Simulation summary

SiO2(101) (α-cristobalite, 4.9 single silanols/nm²), band of the O-H stretch of weakly hydrogen-bonded OH bonded to Si (the 3rd highest in wavenumber of 3 such; one mode per cell) at the reacting site after the step O-H* + HfCp2Cl2 → O-Hf(C5H5)2Cl* + HCl, A_cell = 1.6 nm² / r2SCAN+rVV10 (remark: such values missed their lab check in r2SCAN+rVV10; the product may have lower forms; rough for a hydrogen-bonded group) / anharmonic wavenumber ν̃_anh (Morse approximation) 3466 cm^-1